Computed values

Within PET-OMat-S+D3(BJ) (machine-learned potential), AuS2I [C2221] is found to have a formation energy from the elements of -0.2 eV/atom.
Within PBEsol, BaEuAg2Cu2Ge4 [C222, orthorhombic] is found to have a near-Fermi-level density of states (DOS, window half-width ≈ 0.2 eV) of 0.736 states/eV per atom, an electron spin polarization in an energy window around E_F of 54.46 % and a maximum local spin moment of 6.743 Bohr magnetons.
Within r2SCAN, SrFeCr2O8 (strontium iron chromium oxide) [P-3m1, trigonal] ([11-20] axis strained uniaxially by +2%) is found to have a net spin moment of 0.3 μB/atom.
intermetallic Pt7Ni5 [Pmm2, orthorhombic] ((010) biaxial strain, ε_∥ = +2%, ε_⊥ = 0) was studied in PBEsol, where its computed electronic band gap equals 0.0 eV.